Computed values

Calculations on a substitutional titanium impurity at the hafnium site in polar orthorhombic HfO2 (Pca2_1) (global-minimum configuration found for each charge state) with DD-r2SCAN (remark: not checked against measurements) yield a transition level above valence band (0/-1) of 4.04 eV, a pressure coefficient of the transition level's height above the valence band (0/-1) of 20 meV/GPa and a pressure coefficient of the transition level's depth below the conduction band (0/-1) of -8 meV/GPa.